{"compound": "V₃Mo₃Ge₂Si", "space_group": "P6̄2m, hexagonal", "method": "DFT-r2SCAN", "formation energy from the elements [eV atom⁻¹]": -0.29}
{"compound": "Ta2Ge", "space_group": "I4/mmm", "method": "BEEF-vdW", "formation energy from the elements [eV atom⁻¹]": -0.13}
{"compound": "LaRhPb₃", "space_group": "I4mm, tetragonal", "method": "DFT (LDA)", "formation energy from the elements [eV atom⁻¹]": -0.37}
{"compound": "BaHfS₃", "space_group": "C2/m, monoclinic", "method": "rev-vdW-DF2", "formation energy from the elements [eV atom⁻¹]": -2.07}
{"compound": "TaVNi₆", "space_group": "Cmmm, orthorhombic", "method": "BEEF-vdW", "formation energy from the elements [eV atom⁻¹]": -0.27}
{"compound": "NiPd₂Pt₃Sb₆", "space_group": "R3̄, rhombohedral", "method": "r2SCAN+rVV10", "formation energy from the elements [eV atom⁻¹]": -0.40}
{"compound": "CaMgAl2", "space_group": "Fm-3m", "method": "MS2", "remark": "doubtful: it includes the strain energy of another functional's geometry", "formation energy from the elements [eV atom⁻¹]": -0.06}
{"compound": "NaBa2AgBr6", "space_group": "R3", "method": "r2SCAN+SOC", "formation energy from the elements [eV atom⁻¹]": -2.02}
{"compound": "HfWO5", "space_group": "Amm2", "method": "DFT-r2SCAN", "formation energy from the elements [eV atom⁻¹]": -2.79}
{"compound": "Hf₂ZrCN₂", "space_group": "P3m1, trigonal", "method": "SevenNet-l3i5 (machine-learned potential)", "formation energy from the elements [eV atom⁻¹]": -1.56}
{"compound": "BaCd₂S₃", "space_group": "Immm, orthorhombic", "method": "DFT-PBEsol", "formation energy from the elements [eV atom⁻¹]": -1.03}
{"compound": "MgHfIrAl", "space_group": "F4̄3m, cubic", "method": "DFT-r2SCAN", "formation energy from the elements [eV atom⁻¹]": -0.73}